Simulation summary

r2SCAN+rVV10 predicts that Ba2Pd6BiSb in C2/m, #12 has an average QTAIM atomic volume of Ba of 27.2 Å³, an average QTAIM atomic volume of Pd of 22.3 Å³, an average QTAIM atomic volume of Bi of 28.1 Å³ and an average QTAIM atomic volume of Sb of 24.4 Å³.
r2SCAN gives WRh5Pt2 in I4/mmm, #139 an average QTAIM atomic volume of W of 12.6 Å³, an average QTAIM atomic volume of Rh of 13.9 Å³ and an average QTAIM atomic volume of Pt of 16.2 Å³.
r2SCAN+rVV10 predicts that C6H10Cl6O2 in P2_1/c, #14 has an average QTAIM atomic volume of C of 7.5 Å³, an average QTAIM atomic volume of H of 5.9 Å³, an average QTAIM atomic volume of O of 13.2 Å³ and an average QTAIM atomic volume of Cl of 29.1 Å³.
r2SCAN gives CoNiAs in Pnma an average QTAIM atomic volume of Co of 10.5 Å³, an average QTAIM atomic volume of Ni of 11.0 Å³ and an average QTAIM atomic volume of As of 14.4 Å³.
r2SCAN predicts that LaYZnAl in F-43m, #216 has an average QTAIM atomic volume of La of 24.9 Å³, an average QTAIM atomic volume of Y of 18.6 Å³, an average QTAIM atomic volume of Zn of 26.0 Å³ and an average QTAIM atomic volume of Al of 31.9 Å³.
r2SCAN predicts that Si2(CN2)N2 in Aea2, #41 has an average QTAIM atomic volume of Si of 3.1 Å³, an average QTAIM atomic volume of C of 6.6 Å³ and an average QTAIM atomic volume of N of 18.9 Å³.
r2SCAN predicts that Ba3Ag3Zn8 in Immm, #71 has an average QTAIM atomic volume of Ba of 29.6 Å³, an average QTAIM atomic volume of Ag of 25.3 Å³ and an average QTAIM atomic volume of Zn of 20.8 Å³.
r2SCAN+rVV10 gives hydrazine borane (BN2H7) an average QTAIM atomic volume of B of 3.1 Å³, an average QTAIM atomic volume of N of 12.5 Å³ and an average QTAIM atomic volume of H of 6.4 Å³.
r2SCAN+rVV10 predicts that CdGa2Br6 in C2/c, #15 has an average QTAIM atomic volume of Cd of 17.8 Å³, an average QTAIM atomic volume of Ga of 16.4 Å³ and an average QTAIM atomic volume of Br of 36.9 Å³.
r2SCAN+U predicts that LiCrW2O8 in C2/c, #15 has an average QTAIM atomic volume of Li of 3.2 Å³, an average QTAIM atomic volume of Cr of 7.6 Å³, an average QTAIM atomic volume of W of 8.8 Å³ and an average QTAIM atomic volume of O of 12.5 Å³.
r2SCAN predicts that Sc6CuP2 in P-62m, #189 has an average QTAIM atomic volume of Sc of 13.6 Å³, an average QTAIM atomic volume of Cu of 31.4 Å³ and an average QTAIM atomic volume of P of 30.1 Å³.
r2SCAN+rVV10 predicts that RbK3Np2Se6 in C2/m, #12 has an average QTAIM atomic volume of Rb of 26.7 Å³, an average QTAIM atomic volume of K of 22.6 Å³, an average QTAIM atomic volume of Np of 21.0 Å³ and an average QTAIM atomic volume of Se of 40.1 Å³.
r2SCAN predicts that IrPd5 in P-6m2, #187 has an average QTAIM atomic volume of Ir of 15.4 Å³ and an average QTAIM atomic volume of Pd of 14.8 Å³.
r2SCAN+rVV10 predicts that beta-TeO2 has an average QTAIM atomic volume of Te of 17.8 Å³ and an average QTAIM atomic volume of O of 14.0 Å³.
r2SCAN gives LaCu3Al2 in Cmcm, #63 an average QTAIM atomic volume of La of 23.1 Å³, an average QTAIM atomic volume of Cu of 20.6 Å³ and an average QTAIM atomic volume of Al of 9.8 Å³.
r2SCAN predicts that CaCu2ZnGa in Imm2, #44 has an average QTAIM atomic volume of Ca of 14.0 Å³, an average QTAIM atomic volume of Cu of 17.9 Å³, an average QTAIM atomic volume of Zn of 17.4 Å³ and an average QTAIM atomic volume of Ga of 20.3 Å³.
r2SCAN+rVV10 gives CoCrS2 in P-4m2, #115 an average QTAIM atomic volume of Co of 12.3 Å³, an average QTAIM atomic volume of Cr of 10.9 Å³ and an average QTAIM atomic volume of S of 24.2 Å³.
r2SCAN gives TiNb14Cr in Cmmm, #65 an average QTAIM atomic volume of Ti of 12.0 Å³, an average QTAIM atomic volume of Nb of 18.2 Å³ and an average QTAIM atomic volume of Cr of 16.2 Å³.
r2SCAN+rVV10 gives Pt2Te4Cl in R-3m, #166 an average QTAIM atomic volume of Pt of 21.1 Å³, an average QTAIM atomic volume of Te of 26.1 Å³ and an average QTAIM atomic volume of Cl of 27.5 Å³.
r2SCAN predicts that VPdAsO in P4/nmm, #129 has an average QTAIM atomic volume of V of 10.8 Å³, an average QTAIM atomic volume of Pd of 15.8 Å³, an average QTAIM atomic volume of As of 22.4 Å³ and an average QTAIM atomic volume of O of 11.0 Å³.
r2SCAN predicts that SrAuGa in P63/mmc has an average QTAIM atomic volume of Sr of 19.4 Å³, an average QTAIM atomic volume of Au of 33.2 Å³ and an average QTAIM atomic volume of Ga of 23.1 Å³.
r2SCAN gives TaRh2Pt4 in C2/m, #12 an average QTAIM atomic volume of Ta of 11.7 Å³, an average QTAIM atomic volume of Rh of 14.4 Å³ and an average QTAIM atomic volume of Pt of 16.2 Å³.
r2SCAN+rVV10 gives Ba6RhAu in C2/m, #12 an average QTAIM atomic volume of Ba of 50.7 Å³, an average QTAIM atomic volume of Rh of 43.5 Å³ and an average QTAIM atomic volume of Au of 48.7 Å³.
r2SCAN predicts that Mg4TiIn5 in P4/mmm, #123 has an average QTAIM atomic volume of Mg of 8.1 Å³, an average QTAIM atomic volume of Ti of 14.8 Å³ and an average QTAIM atomic volume of In of 34.3 Å³.